Computed values

- AgCd2AlTe4 (space group I-42m), neutral Cd monovacancy (V(Cd)): r2SCAN+rVV10 vacancy-induced change in total magnetic moment 0.00 Bohr magnetons
- K2NiF4-type Ba2RuO4 (space group I4/mmm), neutral O monovacancy (V(O)): r2SCAN vacancy-induced change in total magnetic moment 1.44 Bohr magnetons
- Cu2CdSnTe2S2 (space group C2), neutral S vacancy: r2SCAN+rVV10 vacancy-induced change in total magnetic moment 0.00 Bohr magnetons
- Na4SiO4 (space group P-1), neutral Si monovacancy (V(Si)): r2SCAN vacancy-induced change in total magnetic moment 0.00 Bohr magnetons
- TeSe (space group P1), neutral Te monovacancy (V(Te)): r2SCAN+rVV10 vacancy-induced change in total magnetic moment 0.00 Bohr magnetons
- Sc2InN (space group P63/mmc), neutral N monovacancy (V(N)): r2SCAN vacancy-induced change in total magnetic moment 0.00 Bohr magnetons
- Li4Cu3Ni3Te2O16 (space group Cm), neutral O monovacancy (V(O)): r2SCAN vacancy-induced change in total magnetic moment -0.06 Bohr magnetons
- perovskite LaInO3, neutral O monovacancy (V(O)): HSE06 vacancy-induced change in total magnetic moment 0.00 Bohr magnetons
- ScCrTeO6 (space group P-31c), neutral O vacancy: r2SCAN vacancy-induced change in total magnetic moment 0.00 Bohr magnetons
- SrGa2Se4 (space group Cccm), neutral Ga monovacancy (V(Ga)): r2SCAN vacancy-induced change in total magnetic moment 1 Bohr magnetons
- MAX-phase V2GaN, neutral Ga monovacancy (v(Ga)): r2SCAN vacancy-induced change in total magnetic moment 0.03 Bohr magnetons
- Hf4ON (space group P21/c), neutral N monovacancy (V(N)): r2SCAN vacancy-induced change in total magnetic moment 0.00 Bohr magnetons
- CuV2O6 (space group P-1), neutral vanadium monovacancy (v(V)): r2SCAN+U vacancy-induced change in total magnetic moment 1 Bohr magnetons
- ordered Hg0.2Cd0.8S (space group Cmc21), neutral Cd monovacancy (V(Cd)): r2SCAN vacancy-induced change in total magnetic moment 0.00 Bohr magnetons
- Pr2CuAg (space group P4/mmm), neutral Cu monovacancy (V(Cu)): r2SCAN (remark: 4f moments left out) vacancy-induced change in total magnetic moment 0.00 Bohr magnetons
- MnFe6Ga6 (space group R-3m), neutral Fe vacancy: r2SCAN vacancy-induced change in total magnetic moment -2.01 Bohr magnetons